DFT results

InP (indium monophosphide) (No. 216), C_In at the In core of the 90° Shockley partial dislocation, Burgers vector 1/6⟨112⟩, line along ⟨110⟩, glide plane (111), core structure: glide set, with the double-period reconstruction, one defect per 16.7 Å of line by r2SCAN => shortest interatomic distance to C at the core in charge state +2 1.81 Å, Löwdin Q(C), core site, charge state +2 -0.55 e, Hirshfeld moment on the C atom at the dislocation core (q = +2) 0.34 Bohr magnetons, separation between the most favourable binding site and the centre of the dislocation core in charge state +2 1.2 Å, excess Voronoi volume, in the undecorated dislocation core, of the lowest-energy site for defect charge +2 4.5 %
SiC (carborundum) (No. 186), substitutional C on the Si site at the C core of the vacancy Frank partial, 4H polytype, b = 1/4[0001], u = ⟨11-20⟩, stacking-fault plane (0001), lowest-energy core model found, linear defect density 1 per 12.3 Å by r2SCAN => shortest interatomic distance to C at the core in charge state 0 1.53 Å, Löwdin Q(C), core site, charge state 0 0.09 e, separation between the most favourable binding site and the centre of the dislocation core in charge state 0 2.3 Å, excess Voronoi volume, in the undecorated dislocation core, of the lowest-energy site for defect charge 0 -10.8 %